DFT results

underdense amorphous InGaZnO₄ of density 5.24 g/cm³, O atom (neighbours In at 2.09 Å (which has 4 O), Zn at 2.13 Å (5 O), In at 2.14 Å (4 O), Zn at 2.15 Å (4 O); 3.6 Å from the defect) at an O vacancy (charge +1; the missing O was bonded to 1 In, 1 Ga and 1 Zn; nearest metals In at 1.8 Å, Zn at 2.1 Å, Ga at 2.8 Å, In at 3.0 Å and Ga at 3.3 Å) by LAK on r2SCAN geometries (remark: not checked against measurements; a learned potential made the glass; this form is never the stable one in HSE06) -> isotropic ¹⁷O hyperfine coupling -55.9 MHz, principal ¹⁷O hyperfine value (smallest in size) -45.7 MHz, principal ¹⁷O hyperfine value (middle in size) -46.6 MHz, principal ¹⁷O hyperfine value (largest in size) -75.5 MHz
amorphous gallium-zinc oxide (5:1 Ga:Zn), O atom (neighbours Ga at 1.87 Å (which has 4 O), Ga at 1.87 Å (4 O), Ga at 1.89 Å (4 O); 2.83 Å from the defect) at an O vacancy holding one H (charge 0; as H on metal; the missing O was bonded to 3 Ga; nearest metals Ga at 1.7 Å, Ga at 1.8 Å, Ga at 2.0 Å, Ga at 3.2 Å and Ga at 3.5 Å) by r2SCAN (remark: not checked against measurements; a learned potential made the glass; this form is never the stable one in HSE06) -> isotropic ¹⁷O hyperfine coupling -76.2 MHz, principal ¹⁷O hyperfine value (smallest in size) -68.1 MHz, principal ¹⁷O hyperfine value (middle in size) -68.6 MHz, principal ¹⁷O hyperfine value (largest in size) -91.9 MHz
amorphous indium-gallium oxide (1:2 In:Ga), O atom (neighbours Ga at 1.84 Å (which has 4 O), Ga at 1.93 Å (4 O), Ga at 1.95 Å (4 O); 2.48 Å from the defect) at an O vacancy (charge +1; the missing O was bonded to 1 In and 2 Ga; nearest metals In at 1.9 Å, Ga at 1.9 Å, Ga at 2.3 Å, Ga at 3.1 Å and Ga at 3.7 Å) by HSE06 on r2SCAN geometries (remark: not checked against measurements; a learned potential made the glass; this form is never the stable one in HSE06) -> isotropic ¹⁷O hyperfine coupling -82.0 MHz, principal ¹⁷O hyperfine value (smallest in size) -74.0 MHz, principal ¹⁷O hyperfine value (middle in size) -74.0 MHz, principal ¹⁷O hyperfine value (largest in size) -99.0 MHz
amorphous Ga2O3, O atom (neighbours Ga at 1.83 Å (which has 4 O), Ga at 1.93 Å (5 O), Ga at 1.96 Å (4 O); 1.99 Å from the defect) at an O vacancy (charge +1; the missing O was bonded to 3 Ga; nearest metals Ga at 1.6 Å, Ga at 1.9 Å, Ga at 2.3 Å, Ga at 3.0 Å and Ga at 3.7 Å) by HSE06 on r2SCAN geometries (remark: not checked against measurements; a learned potential made the glass; this form is never the stable one in HSE06) -> isotropic ¹⁷O hyperfine coupling -66.0 MHz, principal ¹⁷O hyperfine value (smallest in size) -56.2 MHz, principal ¹⁷O hyperfine value (middle in size) -56.6 MHz, principal ¹⁷O hyperfine value (largest in size) -85.1 MHz
amorphous In-Ga-Zn oxide (In:Ga:Zn = 1:1:2), O atom (neighbours Ga at 1.87 Å (which has 4 O), Zn at 1.99 Å (4 O), In at 2.09 Å (4 O), Zn at 2.28 Å (5 O); 3.78 Å from the defect) at an O vacancy holding one H (charge 0; as H on metal; the missing O was bonded to 2 In and 2 Zn; nearest metals In at 1.9 Å, Zn at 2.0 Å, Zn at 2.2 Å, In at 2.7 Å and Zn at 3.5 Å) by HSE06 on r2SCAN geometries (remark: not checked against measurements; a learned potential made the glass; this form is never the stable one in HSE06) -> isotropic ¹⁷O hyperfine coupling -41.9 MHz, principal ¹⁷O hyperfine value (smallest in size) -32.0 MHz, principal ¹⁷O hyperfine value (middle in size) -32.3 MHz, principal ¹⁷O hyperfine value (largest in size) -61.4 MHz